Simulation summary

amorphous In-Ga-Zn-O (In:Ga:Zn = 4:1:1), O atom (neighbours Ga at 1.96 Å (which has 4 O), Zn at 2.01 Å (4 O), In at 2.05 Å (4 O); 1.81 Å from the defect) at an O vacancy (charge +2; the missing O was bonded to 3 In and 1 Ga; nearest metals Ga at 1.6 Å, In at 2.1 Å, In at 2.5 Å, In at 2.8 Å and In at 3.3 Å), 1 eV broadening, energy scale calibrated to ZnO's measured peak; LAK with a full core hole on r²SCAN geometries (remark: not checked against measurements; a learned potential made the glass); O K-edge XAS peak cross-section (1st of 4 peaks): 1.03 Mb; oxygen K-edge photoabsorption cross section at peak 2 of 4: 0.67 Mb; photoabsorption cross-section σ at the 3rd of 4 O K-edge peaks: 0.46 Mb; cross section at the 4th of 4 maxima in the O K-edge XANES: 0.53 Mb
TiO2 (anatase, (101) surface, no adsorbates), ordered monolayer of the thiol C12H23F3S (R-SH → RS* + H*, R = 12,12,12-trifluorododecyl, H* on a surface anion), 2.58 molecules per nm², 1 per cell; rev-vdW-DF2 (remark: protons moved, so the layer isn't quite the equation's product); number of gauche defects in the tails: 0 per cell; average number of bonds between adsorbate and surface, Nb: 1 per molecule; bond distance between the adsorbate S and the surface Ti: 2.71 Å
unsupported orthorhombic GeO2(001) film (α-PbO2 type, Pbcn, 6 cation layers), indexed on a 4.3 × 5.3 × 4.8 Å cell, bare; LDA on r²SCAN+rVV10 geometries (remark: not checked against measurements); surface energy γ (mean of both faces): 1.76 J m⁻²; energy with the rutile-structured bulk (P42/mnm) taken as zero: 511.2 meV per cation; energy of the parent bulk crystal relative to bulk rutile (P42/mnm): 91.3 meV per cation; magnitude of the vacuum-level offset between the two faces: 0.00 eV
Pt adatom on freestanding monolayer 1T-HfS2; r²SCAN+rVV10 (remark: not checked against measurements); formation energy for charge state q = 0, with μ_Pt from face-centered cubic Pt: 1.47 eV
Co_i in amorphous SiO2, charge +1, mean over cells' lowest sites; r²SCAN (remark: this method missed its lab check; a learned potential made the glass); nearest-neighbor distance of Co: 2.08 Å
m-phase Hf0.5Zr0.5O2 (P21/c) containing indium at 6.25% and tantalum at 6.25% of all cations, stress-free, one quasi-random Hf14Zr14In2Ta2O64 cell; r²SCAN (remark: not checked against measurements); energy above the polar orthorhombic phase (Pca2_1): -48.8 meV per formula unit
H3O⁺-assisted cleavage of the Y–O bond by HF in water for the Y(OH)F(H2O)-OY(OH)2(H2O) cluster model of Y2O3, 3 further explicit waters, etchant at 1 mol/L, its parts already together, a path on which the metal first binds the new group; LC-ωPBE-D3(BJ)/SMD//B3LYP-D4 (remark: this method missed its lab check; in ωB97M-V/SMD it lies below a neighboring minimum, so is no barrier from that side; includes the metal's uptake of water; the metal may hold too few waters; forms with a further bridge, which can be much lower, were left out); ΔG(isolated reactants → transition state 2) for cleavage of the Y–O bond at 25 °C: -180.7 kJ/mol
Ru(0001) slab with a single B-for-Ru substitution at 4.2 Å depth; r²SCAN+rVV10 on rescaled rev-vdW-DF2 geometries (remark: the same calculation in rev-vdW-DF2 missed its lab check on pure metals); E_form(B_Ru) with respect to BH3(g) − 3/2 H2(g) and solid Ru: 1.09 eV